DFT results

| formula | space group | system | theory | remark | result |
|---|---|---|---|---|---|
| monoclinic Fe3 Ni2 Pt4 | C2/m, #12 | (100) surface plane, t<sub>film</sub> = 7.8 Å | r²SCAN | doubtful | spin polarisation near the Fermi level -47.34 % |
| CaEuGeAs2 | Cm | - | MACE-MPA-0 (machine-learned potential) | - | transverse speed of sound in a polycrystal 2.009 km/s; elastic Debye temperature 227.6 K |